Task: estimate the rev-vdW-DF2 result for SiH<sub>4</sub> on Si/Mo(321) at an Si precoverage of 5.4 atoms/nm² (slab area 1.11 × 10⁻¹⁴ cm² per cell) (remark: an adsorbed state may be short-lived; it may split as it lands).
Answer: shortest interfacial Si–Mo bond, adsorbate Si to surface Mo 2.58 Å, shortest interfacial H–Mo bond, adsorbate H to surface Mo 1.83 Å and longest intra-adsorbate Si-H bond length 1.76 Å